PBEsol run on BaMgAu (P-6m2) finished: DOS near EF (about ±0.2 eV) = 0.638 states/eV per atom, mean Fermi velocity ⟨vF⟩ = 5.206 10⁵ m/s, Hill-averaged shear modulus GH = 6.23 GPa, E_VRH = 17.61 GPa, c11 = 52.49 GPa, c12 = 47.81 GPa
SOGGA run on MgZrZn2 (P4/mmm) finished: DOS near EF (about ±0.2 eV) = 0.515 states/eV per atom, mean Fermi velocity ⟨vF⟩ = 5.132 10⁵ m/s
WC run on RbMoTeO6 (P312) finished: DOS near EF (about ±0.2 eV) = 0.208 states/eV per atom
PBEsol run on YNi (Pm-3m) finished: DOS near EF (about ±0.2 eV) = 0.661 states/eV per atom, mean Fermi velocity ⟨vF⟩ = 6.179 10⁵ m/s, intraband plasma frequency ωp (isotropic average) = 6.057 eV, ρ0λ averaged over transport directions = 8.333 10⁻¹⁶ Ω m²
AM05 run on HfZr2 (P6/mmm), -0.5% isotropic strain within the (0001) plane finished: DOS near EF (about ±0.2 eV) = 0.754 states/eV per atom, mean Fermi velocity ⟨vF⟩ = 3.891 10⁵ m/s, strain energy = 0.926 meV/atom, ⟨σ∥⟩ (tension positive) = -1.240 GPa
r2SCAN run on TiB3 (C2/m) finished: DOS near EF (about ±0.2 eV) = 0.191 states/eV per atom
r2SCAN run on Cr2Mn3Al (P4/mmm), +1.5% biaxial strain in the (001) plane finished: DOS near EF (about ±0.2 eV) = 0.491 states/eV per atom, strain energy = 8.185 meV/atom, ⟨σ∥⟩ (tension positive) = 7.638 GPa
r2SCAN run on Li2PdAl (F-43m), at the lattice parameters of Li2AgAl finished: DOS near EF (about ±0.2 eV) = 0.377 states/eV per atom, mean Fermi velocity ⟨vF⟩ = 8.581 10⁵ m/s, intraband plasma frequency ωp (isotropic average) = 7.215 eV, ρ0λ averaged over transport directions = 8.848 10⁻¹⁶ Ω m²
r2SCAN+SOC run on Sr2Fe2OS2Cl2 (I4/mmm), +1% uniaxial strain along [001] finished: DOS near EF (about ±0.2 eV) = 0.322 states/eV per atom, maximum spin magnetic moment on a single atom = 3.574 μ_B, largest absolute orbital contribution to an atom's magnetic moment = 0.041 μ_B
WC run on Hf2Sn (Cmmm) finished: DOS near EF (about ±0.2 eV) = 0.680 states/eV per atom
WC run on MgTi2Zr (P4mm) finished: DOS near EF (about ±0.2 eV) = 0.820 states/eV per atom
LDA run on Sb3Se2 (R-3m), -1.2% isotropic strain within the (0001) plane finished: DOS near EF (about ±0.2 eV) = 0.585 states/eV per atom, strain energy = 1.059 meV/atom, ⟨σ∥⟩ (tension positive) = -0.732 GPa
HSEsol run on Sr2ZnSi (Amm2) finished: DOS near EF (about ±0.2 eV) = 0.445 states/eV per atom, mean Fermi velocity ⟨vF⟩ = 2.886 10⁵ m/s, Hill-averaged shear modulus GH = 24.09 GPa, E_VRH = 58.74 GPa, Poisson's ratio (Hill) = 0.219, longitudinal wave speed cL in a polycrystal = 4.190 km s⁻¹
HSE06 run on VMoSi3Ge (Cm) finished: DOS near EF (about ±0.2 eV) = 0.282 states/eV per atom
r2SCAN run on MgCu2Ga (P4/mmm) finished: DOS near EF (about ±0.2 eV) = 0.242 states/eV per atom, mean Fermi velocity ⟨vF⟩ = 11.28 10⁵ m/s
mBEEF run on CuP (Cmcm) (remark: doubtful) finished: DOS near EF (about ±0.2 eV) = 0.374 states/eV per atom, mean Fermi velocity ⟨vF⟩ = 7.015 10⁵ m/s
rMS-RPBEl run on tetragonal yttrium disilicide finished: DOS near EF (about ±0.2 eV) = 0.376 states/eV per atom
HSE06 run on TaMoRuPt (Pmmm) finished: DOS near EF (about ±0.2 eV) = 0.588 states/eV per atom, mean Fermi velocity ⟨vF⟩ = 6.660 10⁵ m/s
HSE06 run on Co3NiMn4 (Im-3m) finished: DOS near EF (about ±0.2 eV) = 0.719 states/eV per atom, near-EF spin polarization = -68.19 %, maximum spin magnetic moment on a single atom = 3.789 μ_B
HISS+SOC run on Zr2Ru3In (P4/mmm), at the lattice parameters of Ta2Ru3In finished: DOS near EF (about ±0.2 eV) = 0.286 states/eV per atom
optB88-vdW run on V6N (P-31m) finished: DOS near EF (about ±0.2 eV) = 1.388 states/eV per atom
HSE06 run on NbTaW2Si2 (Fmm2) finished: DOS near EF (about ±0.2 eV) = 0.547 states/eV per atom
PBEsol run on Au3Hg2 (I4/mmm) (remark: doubtful) finished: DOS near EF (about ±0.2 eV) = 0.311 states/eV per atom
BEEF-vdW run on BaAgZnAl2 (Imm2) finished: DOS near EF (about ±0.2 eV) = 0.620 states/eV per atom